DFT results

LaY2ScIn4 (R-3m) by r2SCAN → density of states within about 0.4 eV of the Fermi energy 0.641 states/eV per atom
In3GaPSb3 (Cm), (0 1 0) facet, 8.8 Å film by HSE06 → computed VBM–CBM gap 1.44 eV